First-principles data

Compound	Case	Functional	Remark	Result
disordered RuO2 layer on Ru(0001), with 3.8 OH per nm² (a model of ruthenium's native oxide)	reaction [C4H9S]* + MoCl5 → Cl* + [C4H9S]MoCl4 at a full inhibitor layer of butanethiol (bound by BuSH + OH* → C4H9S* + H2O; 3.8 per nm²), 1.57 nm² cell, gas at 10 Pa	transition-state theory on r2SCAN+rVV10	not checked against measurements; an unconfirmed saddle; one patch of a glass that a learned potential made; the adsorbed precursor is ionized, so this holds only at about one per cell; with estimated vibrations	Arrhenius activation energy Ea with the adsorbed state as initial state, T = 400 °C 0.38 eV; log10 of the prefactor of the reaction from the adsorbed state in s⁻¹ at 400 °C 11.0; log k (base 10, k in s⁻¹) for the surface reaction from the adsorbed state at 400 °C 8.2
clean (100)-oriented TiN surface	reaction [C2H5S]* + Ru(EtCp)2 → EtCp* + [C2H5S]Ru(EtCp) (Ru(EtCp)2 = bis(ethylcyclopentadienyl)ruthenium) at a full inhibitor layer of diethyl sulfide (bound by Et2S → C2H5S* + C2H5*; 2.2 per nm²), at a gas pressure of 10 Pa, in a 1.78 nm² simulation cell	transition-state theory on rev-vdW-DF2//r2SCAN+rVV10	not checked against measurements; an unconfirmed saddle; with estimated vibrations	Arrhenius activation energy Ea with the adsorbed state as initial state, T = 250 °C 1.50 eV; log k (base 10, k in s⁻¹) for the surface reaction from the adsorbed state at 250 °C -1.0; log10 of the rate constant of the reverse reaction in s⁻¹ at 250 °C 12.6; log₁₀ of the forward reaction rate per surface site (s⁻¹) at 250 °C, back reaction ignored -8.5
wurtzite CoO(0001) with 5.7 bridging OH per nm² (a model of cobalt's native oxide), carrying the product of Ru(EtCp)2 → C14H17Ru* + H* (by C-H scission, and then H2O leaves to the gas, taking the surface's OH with it)	reaction Ru(EtCp)(C7H8)* + H2 → RuH(C7H8)* + EtCpH, at a gas pressure of 10 Pa, in a 1.40 nm² simulation cell	transition-state theory on HSE06-D3(BJ)//r2SCAN+rVV10	not checked against measurements; a higher saddle may lie on the way; a lower path may exist; a spin crossing wasn't calculated; the precursor's own reaction is doubtful	Arrhenius activation energy Ea with the adsorbed state as initial state, T = 250 °C 2.28 eV; log k (base 10, k in s⁻¹) for the surface reaction from the adsorbed state at 250 °C -11.6; log10 of the rate constant of the reverse reaction in s⁻¹ at 250 °C 4.9; log10 of the reactive sticking probability at 250 °C -24.0
clean Ru(0001)	reaction [C6H5O3P]H* + Ru(EtCp)2 → [C6H5O3P]Ru(EtCp)* + EtCpH (Ru(EtCp)2 = bis(ethylcyclopentadienyl)ruthenium) at a full inhibitor layer of phenylphosphonic acid (bound by PhPO3H2 → PC6H6O3* + ½ H2; 1.9 per nm²), at a gas pressure of 10 Pa, in a 1.57 nm² simulation cell	transition-state theory on rev-vdW-DF2//r2SCAN+rVV10	not checked against measurements; from a constrained structure, not a true saddle; with estimated vibrations	Arrhenius activation energy Ea with the adsorbed state as initial state, T = 250 °C 0.79 eV; log k (base 10, k in s⁻¹) for the surface reaction from the adsorbed state at 250 °C 5.2; log10 of the rate constant of the reverse reaction in s⁻¹ at 250 °C 8.8; log₁₀ of the forward reaction rate per surface site (s⁻¹) at 250 °C, back reaction ignored 0.0
clean W(110)	reaction Mo(cht)(CO)3 → Mo(cht)(CO)2* + CO* (Mo(cht)(CO)3 = tricarbonyl(cycloheptatriene)molybdenum) at a full inhibitor layer of pyridine (bound by pyridine → C5H4N* + ½ H2; 4.7 per nm²), at a gas pressure of 10 Pa, in a 1.48 nm² simulation cell	transition-state theory on optB88-vdW//r2SCAN+rVV10	not checked against measurements; a higher saddle may lie on the way; the inhibitors move aside, over an unknown barrier; with estimated vibrations	Arrhenius activation energy Ea with the adsorbed state as initial state, T = 250 °C 2.97 eV; log k (base 10, k in s⁻¹) for the surface reaction from the adsorbed state at 250 °C -18.9; log10 of the rate constant of the reverse reaction in s⁻¹ at 250 °C -9.0; log10 of the reactive sticking probability at 250 °C -30.7
clean Cu(111)	reaction Ru(PhEt)(Et-chd) → Ru(Et-chd)* + PhEt* (Ru(PhEt)(Et-chd) = (1-ethyl-1,4-cyclohexadiene)(ethylbenzene)ruthenium), at a gas pressure of 10 Pa, in a 1.48 nm² simulation cell	transition-state theory on rev-vdW-DF2//r2SCAN+rVV10	this method missed its lab check on sticking probabilities; the saddle may be that of another motion	Arrhenius activation energy Ea with the adsorbed state as initial state, T = 250 °C 0.89 eV; log k (base 10, k in s⁻¹) for the surface reaction from the adsorbed state at 250 °C 4.2; log10 of the rate constant of the reverse reaction in s⁻¹ at 250 °C 0.9; log₁₀ of the forward reaction rate per surface site (s⁻¹) at 250 °C, back reaction ignored -1.0
H-passivated Ge(100)-2×1 with each dimer atom bonded to one H	reaction Ge-H* + Hf(NMe2)4 → Ge-Hf(NMe2)3* + HNMe2 (Hf(NMe2)4 = tetrakis(dimethylamido)hafnium), at a gas pressure of 10 Pa, in a 1.28 nm² simulation cell	transition-state theory on ωB97M-V//r2SCAN+rVV10	r2SCAN+rVV10 missed its lab check on sticking probabilities	Arrhenius activation energy Ea with the adsorbed state as initial state, T = 250 °C 0.54 eV; log k (base 10, k in s⁻¹) for the surface reaction from the adsorbed state at 250 °C 7.4; log10 of the rate constant of the reverse reaction in s⁻¹ at 250 °C 8.8; log10 of the reactive sticking probability at 250 °C -4.7
a-SiO₂ with an OH site density of 4.1 sites/nm²	reaction CCTBA → Co2(CO)5(C6H10)* + CO (CCTBA = dicobalt hexacarbonyl tert-butylacetylene) at a full inhibitor layer of (dimethylamino)trimethylsilane (bound by SiMe3(NMe2) + H* → SiC3H9* + C2H7N; 2.8 per nm²), less one molecule per cell,, at a gas pressure of 10 Pa, in a 1.45 nm² simulation cell	transition-state theory on HSE06-D3(BJ)//r2SCAN+rVV10	not checked against measurements; from a constrained structure, not a true saddle; its electronic state is in doubt; one patch of a glass that a learned potential made; the slab has a lower form; with estimated vibrations	Arrhenius activation energy Ea with the adsorbed state as initial state, T = 250 °C 1.49 eV; log k (base 10, k in s⁻¹) for the surface reaction from the adsorbed state at 250 °C 0.2; log10 of the rate constant of the reverse reaction in s⁻¹ at 250 °C 11.2; log10 of the reactive sticking probability at 250 °C -10.7